CdPbSTe(11-20) (space group R3m) (slab thickness = 4.2 Å) was studied in AM05, where its theoretical min. direct gap equals 2.185 eV.
Within HISS, Al2CS(110) (space group I-42d) (slab thickness = 10.6 Å) is found to have a theoretical min. direct gap of 2.574 eV.